DFT results

At the r²SCAN+rVV10 level, a free-standing (110) film of 6 cation layers cut from rutile (P42/mnm) TiO2 (2×1 cell, bare, doped with 1 Al for Ti and 1 F for O per 38 Å² cell, dopants in the outermost cation layer) (remark: not checked against measurements) shows a shortest distance from Al to F of 3.58 Å and a mean change in the bond vectors far from the dopants of 0.01 Å.